DFT results

OSeSrZn in P212121; hybrid DFT (HSE06); calculated VBM–CBM gap 3.36 eV
Al5BaPd2 in Immm; DFT (r2SCAN); calculated VBM–CBM gap 0.00 eV
HfNa3Np3S8 in R-3m; hybrid DFT (HSE06); calculated VBM–CBM gap 1.10 eV
InMn4Ni15 in P4/mmm; DFT (r2SCAN); calculated VBM–CBM gap 0.00 eV
Mn2TiGa in P4/mmm; DFT (r2SCAN); calculated VBM–CBM gap 0.00 eV
AsHPd2Sr in Cmcm; hybrid DFT (HSE06); calculated VBM–CBM gap 0.00 eV
Cs3O6PuSr2 in C2/m; hybrid DFT (HSE06); calculated VBM–CBM gap 3.12 eV
CdCoO4Pb in Imma; r²SCAN+U; calculated VBM–CBM gap 0.28 eV
CuPtRhS4 in Imma; hybrid DFT (HSE06); calculated VBM–CBM gap 1.28 eV
ZnInCrS4 in Imma; hybrid DFT (HSE06); calculated VBM–CBM gap 2.36 eV
Mg3Ga2 in R-3c; DFT (r2SCAN); calculated VBM–CBM gap 0.00 eV
RbCuMn2Cl7 in I-4m2; hybrid DFT (HSE06); calculated VBM–CBM gap 0.00 eV